Simulation summary

CrSeTe [P3m1, No. 156] | PBEsol | net magnetic moment: 0.78 μB/atom
L11 PtCo [R$\bar{3}$m, No. 166] | PBE | net magnetic moment: 1.09 μB/atom; vs measured: PtCo (tetragonal, P4/mmm): saturation moment per atom = 1.18 μB
ordered FeSe$_{0.5}$Te$_{0.5}$(11$\bar{2}$0) [P$\bar{6}$m2, No. 187], 6.0 Å film | PBE | net magnetic moment: 1.11 μB/atom
MnGa, (110)-oriented film, about 9 Å thick ({100} on the underlying cubic axes), with Pt for the outermost Ga | LDA | net magnetic moment: 1.43 μB/atom